DFT results

| Compound | System | Functional | Remark | Result |
|---|---|---|---|---|
| otherwise clean Si(001)-2x1 strained in plane by +3.0% | reaction SiH2Cl* → SiH2* + Cl* (decomposition of an adsorbed fragment; the group's Cl moves to a surface Si atom that is three or more bonds from its site, and its Si atom bonds to a surface Si atom that is two bonds from its site) at the two atoms of one dimer (Si-SiH2Cl and Si-Cl), 2.51 nm² slab cell | r2SCAN+rVV10 | this method missed its lab check on barriers; a bare dimer is flat rather than buckled in some state; on this stretched face a flat dimer may be lower; the path was followed in a higher electronic state; the reference surface relaxed to a lower form | Ea 0.79 eV |
| NH2/NH-terminated β-Si3N4(0001) (6.0 NH2 nm⁻², 6.0 NH nm⁻²) | reaction N-H* + VOCl3 → N-VOCl2* + HCl (first ligand exchange), 1.50 nm² slab cell | r2SCAN+rVV10 | this method missed its lab check on barriers | forward reaction barrier from the adsorbed state 0.48 eV; transition-state energy relative to the separated reactants -0.55 eV; ΔE‡_rev (adsorbed products) 0.37 eV; ΔE‡_overall, largest rise from any state to a subsequent one, desorption step included 0.66 eV |
| Ge(111), with one H on each top Ge atom | etch step (*Ge)GeF3 + H2O(g) → *GeH + GeF3(OH)(g) (H2O breaking the last Ge-Ge back bond), 1.25 nm² cell | rev-vdW-DF2//r2SCAN+rVV10 | r2SCAN+rVV10 missed its lab check on barriers | ΔE‡ relative to the adsorbed reactants 2.11 eV; transition-state energy relative to the separated reactants 1.80 eV; ΔE‡_rev (adsorbed products → TS) 1.27 eV; ΔE_overall (maximum of later-state minus earlier-state energy, incl. desorption) 2.11 eV |
| amorphous SiO2 with 2.1 OSiMe3 and 2.1 OH per nm² | etch step (*O)3Si(OSi(CH3)3) + HF(g) + HF(g) → (*O)2SiF(OSi(CH3)3) + *OH + HF(g) (HF breaking the Si-O back bond, with a second HF as the proton's relay), at the Si that starts bonded to O at 1.60, O at 1.60, O at 1.66 and O at 1.66 Å, whose 1.66 Å bond breaks, 1.45 nm² cell | RPBE//r2SCAN+rVV10 | r2SCAN+rVV10 missed its lab check on barriers; one patch of a glass that a learned potential made; one site of one small amorphous model; the reference surface relaxed to a lower form | ΔE‡ relative to the adsorbed reactants 1.40 eV; transition-state energy relative to the separated reactants 0.75 eV; ΔE‡_rev (adsorbed products → TS) 1.22 eV |
| bare GaAs(110) | etch step CHF3(g) → CHF2 (on 1 As) + F (on 1 Ga) (CHF3 breaking its C-F bond), 1.35 nm² cell | HSE06-D3(BJ)//r2SCAN+rVV10 | not checked against measurements | ΔE‡ relative to the adsorbed reactants 1.49 eV; transition-state energy relative to the separated reactants 1.22 eV; backward barrier 1.78 eV; effective barrier (largest energy rise from an earlier to a later state along the pathway) 1.49 eV |
| clean InN (11-20) facet | reaction C3H8(g) → CH(CH3)2* + H* (dissociative adsorption; CH(CH3)2 goes to the In atom and H to the N atom) at two bonded surface atoms (bare In and bare N), 1.40 nm² slab cell | HSE06-D3(BJ)//r2SCAN+rVV10 | r2SCAN+rVV10 missed its lab check on barriers; the saddle covers only part of the step | forward reaction barrier from the adsorbed state 1.34 eV; transition-state energy relative to the separated reactants 0.78 eV |
| hydroxylated anatase TiO2(001) surface with a terminal OH density of 4.7 nm⁻² | reaction O-TiBr3* + H2O → O-TiBr2(OH)* + HBr (co-reactant's ligand exchange; following O-H* + TiBr4 → O-TiBr3* + HBr; the grafted Ti is bonded to one O and one OH of the surface), 1.28 nm² slab cell | HSE06-D3(BJ)//r2SCAN+rVV10 | r2SCAN+rVV10 missed its lab check on barriers; the barrier may be largely the molecule's release from another site; the saddle covers only part of the step; the saddle may be that of another motion | forward reaction barrier from the adsorbed state 0.57 eV; transition-state energy relative to the separated reactants -0.19 eV; reverse barrier from an intermediate 0.24 eV; ΔE‡_overall, largest rise from any state to a subsequent one, desorption step included 0.97 eV |
| H/Si0.5Ge0.5(100)-(2×1) at a coverage of one H on each dimer atom | etch step (*Ge)(*Si)(*SiH)GeH + HF(g) → (*Ge)(*SiH)GeHF + *SiH (HF breaking the Ge-Si back bond), Ge site, starting neighbours H 1.54 Å, Si 2.40 Å, Si 2.46 Å, Ge 2.44 Å, the 2.40 Å bond breaks, 1.22 nm² surface cell | rev-vdW-DF2//r2SCAN+rVV10 | r2SCAN+rVV10 missed its lab check on barriers; one random arrangement of the alloy | ΔE‡ relative to the adsorbed reactants 1.73 eV; transition-state energy relative to the separated reactants 1.53 eV; backward barrier 1.29 eV; effective barrier (largest energy rise from an earlier to a later state along the pathway) 1.73 eV |
| OH-covered a-Al2O3 with 7.2 OH nm⁻² | reaction O-H* + WF6 → O-WF5* + HF (first ligand exchange), 1.11 nm² slab cell | HSE06-D3(BJ)//r2SCAN+rVV10 | r2SCAN+rVV10 missed its lab check on barriers; one patch of a glass that a learned potential made; other bonds change too | forward reaction barrier from the adsorbed state 0.15 eV; transition-state energy relative to the separated reactants -1.19 eV; ΔE‡_rev (adsorbed products) 0.47 eV; ΔE‡_overall, largest rise from any state to a subsequent one, desorption step included 0.56 eV |
| hydroxylated monoclinic HfO2(-111), with 2.3 terminal OH and 2.3 bridging OH per nm² | reaction O-H* + GaCl3 → O-GaCl2* + HCl (first ligand exchange), 1.31 nm² cell | r2SCAN+rVV10 | this method missed its lab check on barriers; a higher saddle may lie on the way | barrier height ΔE‡ referenced to the adsorbed reactant state 1.33 eV; transition-state energy relative to the separated reactants -1.42 eV; reverse barrier from an intermediate 0.83 eV; effective activation barrier E_eff (maximum height of any state above any preceding state, desorption included) 1.44 eV |
| OH-covered a-Ta2O5 with 4.7 OH nm⁻² | reaction O-H* + O-Hf(NMe2)3* → (O)2Hf(NMe2)2* + HNMe2 (later ligand exchange; following O-H* + Hf(NMe2)4 → O-Hf(NMe2)3* + HNMe2; the grafted Hf is bonded to one O and one OH of the surface), 1.27 nm² slab cell | RPBE//r2SCAN+rVV10 | r2SCAN+rVV10 missed its lab check on barriers; one patch of a glass that a learned potential made; the starting surface has a lower form | Ea, largest rise from a local minimum to a saddle point 1.08 eV; ΔE‡_rev (adsorbed products) 1.32 eV |